First-principles data

According to r²SCAN, a SnV(0 0 1) slab (#139) (film thickness 14.8 Å) has a surface energy σ of 0.64 J m⁻².
At the MACE-MPA-0 (machine-learned potential) level, a PtRhMo(1 1 0) slab (#107) (film thickness 7.7 Å) shows a surface energy σ of 2.51 J m⁻².
At the GGA-PBEsol level, a Pb$_3$SeTe$_2$(0 1 0) slab (#15) (film thickness 13.4 Å) shows a surface energy σ of 0.34 J m⁻².
According to HSE03, an InCdPS(11$\bar{2}$0) slab (#160) (film thickness 8.3 Å) (remark: doubtful: it includes the strain energy of another functional's geometry) has a surface energy σ of 0.52 J m⁻².